Computed values

A surface Ir atom (bonded to 9 Ir, and to Cl of the adsorbate; 1.2 Å below the adsorbate-free surface's top heavy atom; one of 2 alike) beside intact adsorbed WOCl4 on Ir(111) with one fcc-bound O atom per four top-layer Ir atoms (2×2 periodicity) (surface coverage 0.98 nm⁻²) was studied in r2SCAN+rVV10 (remark: partly dissociated, with a bond stretched by over 18%; at best metastable, as a reacted form is lower; a bond of the surface opens), where its Ir-Ir bond length (min) equals 2.68 Å, its length of the longest iridium–iridium bond equals 2.75 Å and its Ir(surface)-Cl(adsorbate) bond distance equals 2.34 Å.